Calculated properties

| Formula | System | Method | Remark | Result | experiment |
|---|---|---|---|---|---|
| La–Ti co-doped polar o-phase ZrO<sub>2</sub> (Pca2_1) with La on 6.25% and Ti on 3.12% of cation sites, compensated by vacancies on 1.56% of O sites | fully relaxed Zr<sub>29</sub>La<sub>2</sub>TiO<sub>63</sub> supercell, one special quasi-random structure | HSE06 hybrid DFT | not checked against measurements | lattice parameter a 5.300 angstrom; cell parameter b 5.080 angstrom; c lattice parameter 5.121 angstrom | - |
| polar orthorhombic (Pca21) HfO2 with Al on 3.12% of the cation sites and V on 3.12% of the cation sites | stress-free, one quasi-random Hf30AlVO64 cell | HSE06 hybrid DFT | not checked against measurements | lattice parameter a 5.272 angstrom; cell parameter b 5.013 angstrom; c lattice parameter 5.050 angstrom | - |
| periodic (001) heterostructure of alternating B1-phase MgO and BeO layers | P21 structure at zero stress, 3 + 1 cation planes per period, a ≤ b (pseudocubic) | r2SCAN+rVV10 | not checked against measurements; functionals give different space groups | lattice parameter a 4.198 angstrom; unit-cell edge length b 4.210 angstrom; unit cell parameter c 4.053 angstrom; cell volume per formula unit 17.91 Å^3; maximum angular distortion of the unit cell from 90° 1.0 deg | - |
| polar orthorhombic (Pca21) HfO2 with Sc on 12.5% of the cation sites and compensating vacancies on 3.12% of the O sites | (001) film at -2% biaxial strain, one quasi-random Hf28Sc4O62 cell | GGA-PBEsol | not checked against measurements | lattice parameter a 5.098 angstrom; cell parameter b 4.927 angstrom; c lattice parameter 5.121 angstrom | - |
| h-BN-like Al<sub>0.67</sub>Sc<sub>0.33</sub>N with 8.33% B substitution on the cation sublattice, layers constrained to be planar | epitaxially strained to the (0001) plane of the wurtzite phase at -2% biaxial strain, single Al<sub>28</sub>Sc<sub>16</sub>B<sub>4</sub>N<sub>48</sub> SQS | DFT-LDA | not checked against measurements | lattice parameter a 3.165 angstrom; c lattice parameter 4.623 angstrom | - |
| L12 VRh<sub>3</sub> | - | r2SCAN meta-GGA | - | lattice parameter a 3.774 angstrom | a = 3.795 Å (L1_2) |
| Pca2₁ ZrO<sub>2</sub> with Y on 12.5% and Ta on 12.5% of the cation sites | fully relaxed Zr<sub>24</sub>Y<sub>4</sub>Ta<sub>4</sub>O<sub>64</sub> supercell, one special quasi-random structure | HSE06 hybrid DFT | not checked against measurements | lattice parameter a 5.281 angstrom; cell parameter b 5.072 angstrom; c lattice parameter 5.102 angstrom | - |
| polar orthorhombic (Pca21) ZrO2 with Ba on 3.12% of the cation sites and compensating vacancies on 1.56% of the O sites | (001) film at -1% biaxial strain, one quasi-random Zr31BaO63 cell | DFT-LDA | not checked against measurements | lattice parameter a 5.180 angstrom; cell parameter b 4.967 angstrom; c lattice parameter 5.092 angstrom | - |